Simulation summary

At the LAK level, L10 NiPt (P4/mmm) (remark: doubtful: it includes the strain energy of another functional's geometry) shows an energy of mixing from Ni and Pt in the Fm-3m structure of -202.9 meV/atom.